Crystal	Space group	Case	measured	Method	Remark	Ionization potential (IP) [eV]
LaBiO₂I₂	-	arsenic incorporated on the bismuth sublattice in a sheet, substitution level 1/4	-	TPSS	doubtful	6.49
B2 KI	-	(110)-oriented surface, 12.3 Å thick layer	KI (Fm-3m): ionisation energy = 7 eV (approximate intrinsic photoelectric threshold, photoemission threshold)	r2SCAN+D4	-	5.29
Zn5Se4Te	I-4m2	(100) surface, 6.2 Å film	-	LDA	-	5.50
HfSiC₂	P3m1, trigonal	(112̄0)-oriented surface, 5.0 Å thick layer	-	WC	-	3.69
ordered AlAs₀.₅Sb₀.₅	R3m, rhombohedral	(112̄0)-oriented surface, 12.7 Å thick layer	-	PBEsol	-	4.99
ordered As₂S₁.₅Se₁.₅	Cm, monoclinic	sheet, 1-layer	-	PBE+D3(BJ)	-	5.30
In2PAs	R3m	(11-20) surface, 8.6 Å film	-	PBE	-	5.07
WMoS4	Pmma	sheet, 1 layer	-	HSE06	-	6.21
rock-salt PbTe	Fm3̄m, cubic	(110)-oriented surface, 4.6 Å thick layer	PbTe (Fm-3m): ionisation energy = 4.9 eV (photoemission threshold)	HSE06	-	4.98
rock-salt SrS	Fm3̄m, cubic	(001)-oriented surface, 14.9 Å thick layer	-	HSE06@PBE	-	5.26
WMoS3Se	Cm	sheet, 1 layer	-	r2SCAN	doubtful	6.06
monoclinic KO₃Cl	-	(010)-oriented surface, 5.6 Å thick layer	-	r2SCAN	-	7.20
Cs₅Sr₂Sb₃	I4/mmm, tetragonal	(100)-oriented surface, 11.7 Å thick layer	-	PBEsol	-	2.12
MgHgSe2	P3m1	(11-20) surface, 8.5 Å film	-	LDA	-	5.98
tetradymite-type Bi₂Se₂Te	-	sheet, layer count 3	-	HSE06@PBE	-	5.69
PbSn₄Te₅	I4/mmm, tetragonal	(110)-oriented surface, 12.9 Å thick layer	-	RPBE	-	4.17
In₂Al₂N₃As	Cm, monoclinic	(010)-oriented surface, 7.0 Å thick layer	-	PBEsol	-	5.23
ZrTi2SnS8	P2	sheet, 2 layers	-	r2SCAN	doubtful: the cells may differ in a second way, such as a distortion that only some of them made, so their differences needn't come from the stated change	6.59
CdSn3O4	Amm2	sheet, 1 layer	-	LDA	doubtful	5.19
vacancy-ordered double perovskite Cs₂SnCl₆	-	(110)-oriented surface, 11.0 Å thick layer	-	PBEsol+D3(BJ)	-	6.83
SiS₂	Pa3̄, cubic	(001)-oriented surface, 11.4 Å thick layer	-	HSE06	doubtful: the cells may differ in a second way, such as a distortion that only some of them made, so their differences needn't come from the stated change	6.07
ZrO₂	-	(010) film, thickness of about 8 Å, with substitution of the outermost Zr by Sn	-	PBEsol	-	5.89
wurtzite AlN	P63mc	(10-10) surface, 13.6 Å film	AlN (P63mc): ionisation energy = 9.5 eV (air-exposed epitaxial film, unchanged after sputter and anneal, synchrotron ARUPS)	HSE06@PBE	-	6.56
PbSn₄Se₅	I4/mmm, tetragonal	(110)-oriented surface, 6.0 Å thick layer	-	PBEsol	-	3.99
GaAlO3	R3m	sheet, 1 layer	-	LDA	doubtful	8.99
α-cristobalite-like CO2	P41212	(001) surface, 4.2 Å film	-	PBE	-	9.01
ZrTiO4	Pmma	(100) surface, 5.8 Å film	-	r2SCAN0	-	8.09
Ga4AlSb5	R3m	(11-20) surface, 6.6 Å film	-	PBEsol+D3	-	4.61
Ga₂BiSbTe₆	-	sheet	-	AM05	doubtful	5.02
ordered Mg₀.₅Zn₀.₅Te	P3m1, trigonal	(112̄0)-oriented surface, 11.0 Å thick layer	-	HSE06@PBE	-	5.99
GeSb2Se2Te2	R3m	sheet, 2 layers	-	r2SCAN+rVV10	doubtful	5.20
ordered ZrSe₁.₅S₀.₅	Cm, monoclinic	sheet, layer count 2	-	PBE+D3(BJ)	-	5.63